First-principles data

At the DFT (r2SCAN) level, GaCuMn(10-12) surface [P63/mmc] shows a surface energy of 1.32 J/m2.
At the hybrid DFT (HSE06) level, AlGa2InO6 [C2/c] shows a net magnetic moment of 0.00 μB/atom.
At the hybrid DFT (HSE06) level, Ca6GeO8 [Fm-3m] shows a net magnetic moment of 0.00 μB/atom.
According to the study of a defect (r2SCAN, against HSE06's band edges), Ag at an interstitial site in ScBiCa2O6 [P21/c] has a defect's formation energy in mid-gap, under the growth that favours it of 3.41 eV and a mid-gap cost of interstitial Ag from its element of 3.41 eV.
According to DFT (r2SCAN), Re2Hf(11-23) surface [P63/mmc] has a surface energy of 3.24 J/m2.
At the r2SCAN, against HSE06's band edges level, Fe at an interstitial site in BiLaO3 [R3c] shows a defect's donor level, below the conduction-band bottom of 1.66 eV, a defect's acceptor level, above the valence-band top of 2.73 eV and a defect's deepest level, from the nearer band edge of 2.02 eV.
According to r2SCAN+rVV10, KAg2PrI6 [C2] has a formation energy of -1.06 eV/atom.
According to DFT (r2SCAN), Ru16Si15Sb(211) surface [Fm-3m] has a work function of 4.72 eV.
At the DFT-PBEsol level, Ni2Zr4N [Fd-3m] shows a net magnetic moment of 0.00 μB/atom.
At the RPBE level, Ta2HfN [P4/nmm] (compare: mixture) shows a band gap in RPBE of 0.00 eV.
At the DFT (r2SCAN) level, Pt2RhBa6 [Pnnm] shows a formation energy of -0.54 eV/atom.
At the r2SCAN+U level, TiZr7Fe8Ca12Si4O48 [P-1] shows a largest atomic moment of 3.78 μB, a magnetisation of 0.00 T and a lead of parallel spins over the best other order of -11 meV per magnetic atom.